Simulation summary

PET-OMAD-S (machine-learned potential) run on In2AlAs3 [P3m1] finished: atomic volume = 26 Å3/atom
r2SCAN meta-GGA run on HfTiRuPtSb2 [Cc] finished: heat of formation = -0.9 eV atom⁻¹